## iridium(IV) fluoride (Fdd2)
r²SCAN results
mean Bader atomic volume of iridium: 12.2 Å³
mean Bader atomic volume of fluorine: 13.0 Å³